HfSiO4 in I41/amd, Pb on Hf's site
functional: r2SCAN meta-GGA
remark: this charge state isn't settled
distance from the Pb atom to its nearest neighbour, O (charge +1): 2.13 Å
displacement of the Pb atom from the lattice site (charge +1): 0.07 Å